Simulation summary

Crystal	Case	Functional	Remark	ε(+1/0) − E_VBM, a-Si₂N₂O [eV]	Depth of the (+1/0) defect level below the conduction band edge of amorphous Si₂N₂O [eV]	Thermodynamic charge-state transition energy (0/-1) from the top of the silicon valence band [eV]	Depth of the (0/-1) transition level below the Si conduction band edge [eV]	ε(0/-1) − E_VBM, a-Si₂N₂O [eV]	Depth of the (0/-1) defect level below the conduction band edge of amorphous Si₂N₂O [eV]
a Si vacancy near the interface of Si2N2O on Si(001)	0.9 Å into the Si from interface 1, at a site bonded to 2 N + 2 Si	HSE	one site in one model; a nearby site is lower; a lower state of another sort isn't counted; includes a wider rearrangement of the stack; the carrier is trapped on other atoms nearby; its rebonding leaves an atom further out short of a bond; this method missed its lab check	1.92	3.09	0.95	0.17	2.45	2.56